{"compound": "the aqueous cleavage of the Ge-F bond of Ge(OH)3-F by H2O2 (keeping its O-O bond)", "system": "3 further explicit waters, etchant at 1 mol/L, associative path", "method": "r2SCAN-D4/SMD//B3LYP-D4", "remark": "this method missed its lab check", "ΔG‡(25 °C, largest rise from reactants or any earlier minimum) [kJ/mol]": 41.2, "decadic logarithm of the Eyring–Polanyi rate per bond in s⁻¹ at 25 °C with etchant at 1 mol dm⁻³": 5.6}
{"compound": "the gas-phase ion-pair formation e⁻ + ZnMe(OiPr) → ZnMe⁻ + OiPr⁺ (rearranged) + e⁻", "method": "B2GP-PLYP-D3(BJ)//ωB97X-D3(BJ)", "remark": "not checked against measurements", "Eth (thermochemical, 0 K) [eV]": 8.69}
{"compound": "4H-CSi", "space_group": "P63mc", "system": "F substituting for C, 4H, C(h) site, q = -1, F off-center, no phonon–carrier scattering, defect density 1e20 cm⁻³, orientational average", "method": "HSE06 (partly with r2SCAN force constants) + T-matrix and Boltzmann transport", "remark": "the same calculation in r2SCAN missed its lab check on dopants that give free carriers; from a small supercell, whose images affect the defect strongly", "LTC at 300 K with the defect modelled solely by its mass difference ΔM [W/(m·K)]": 456}
{"compound": "a-In–Ga–Zn–O with cation ratio In:Ga:Zn = 2:2:1", "system": "Ga atom (bonded to 4 O; 3.11 Å from the defect) at interstitial H (charge +1; as a hydroxyl; nearest metals In at 2.6 Å, In at 2.8 Å, In at 2.9 Å, In at 3.0 Å and Ga at 3.1 Å)", "method": "DFT-r2SCAN", "remark": "not checked against measurements; a learned potential made the glass; without the cell's charged background, about 0.2 eV higher per unit of positive charge; with the core hole its sign may differ", "initial-state chemical shift of the Ga 1s binding energy from its mean in the defect-free film [eV]": -0.14, "Ga 1s binding energy shift in the initial-state approximation, relative to the same atom without the defect [eV]": 0.03}
{"compound": "P42/nmc Hf0.5Zr0.5O2 containing 6.25 cation% Y, compensating O vacancies on 1.56% and further uncompensated O vacancies on 1.56% of the O sites", "system": "fully relaxed, single Hf15Zr15Y2O62 SQS", "method": "DFT-HSE06", "remark": "the same calculation in r2SCAN+rVV10 missed its lab check; functionals disagree widely", "mean strain-clamped static permittivity, electronic plus ionic": 46.6, "lowest principal low-frequency permittivity at constant strain, electronic plus ionic": 21.1, "intermediate principal value of the clamped static dielectric tensor": 54.1, "largest principal static relative permittivity ε^S": 64.7}
{"compound": "gas-phase dissociation GaH(OiPr)⁺ → Ga(OiPr) + H⁺", "method": "ωB97M-V//ωB97X-D3(BJ)", "remark": "not checked against measurements", "dissociation energy D_0 [eV]": 7.67}
{"compound": "gas-phase reaction YCl3(PMe3) → YCl3 + PMe3", "method": "a collision-limit estimate on ωB97M(2)//PBE0-D3(BJ)", "remark": "not checked against measurements", "log10(k∞,max/s⁻¹) at 200 °C": 2.4, "log10(k∞,max/s⁻¹) at 300 °C": 5.2, "log10(k∞,max/s⁻¹) at 400 °C": 7.1}
{"compound": "AlN(10-10) with coadsorbed OH and H, one on each first-layer Al and N atom, respectively", "system": "surface Al atom (bonded to O and 3 N; 1.6 Å below the surface's top heavy atom; one of 6 alike)", "method": "r2SCAN on r2SCAN+rVV10 geometries", "remark": "the surface is metastable, as it has a lower form", "ground-state partial charge on Al from Bader analysis [e]": 2.42, "final-state partial charge on Al from Bader analysis, including the charge of the core hole [e]": 2.77}